DFT results

Within r²SCAN with spin–orbit coupling, CB electrons in Ag2Hf(PO4)2 in P-3 is found to have a Seebeck coefficient (1e+18 cm⁻³ doping, 300 K) of -428 μV K⁻¹, a Seebeck coefficient (1e+19 cm⁻³ doping, 300 K) of -236 μV K⁻¹, a Seebeck coefficient (1e+20 cm⁻³ doping, 300 K) of -82 μV K⁻¹ and a Seebeck coefficient (1e+21 cm⁻³ doping, 300 K) of -17 μV K⁻¹.
Hole transport in Ga2GeSe in I-42d was studied in r²SCAN with spin–orbit coupling (remark: The undoped crystal's own electrons and holes change the coefficient by 10 μV/K or more up to 10¹⁸ per cm³ at 900 K, and the second set's often at heavier doping and lower temperature too. Those values hang on the gap, and on giving electrons and holes the same relaxation time. r2SCAN usually makes a gap too narrow. HSE06 gives these bands a gap of 1.14 eV), where its Seebeck coefficient (1e+18 cm⁻³ doping, 300 K) equals 504 μV K⁻¹, its Seebeck coefficient (1e+19 cm⁻³ doping, 300 K) equals 312 μV K⁻¹, its Seebeck coefficient (1e+20 cm⁻³ doping, 300 K) equals 154 μV K⁻¹ and its Seebeck coefficient (1e+21 cm⁻³ doping, 300 K) equals 58 μV K⁻¹.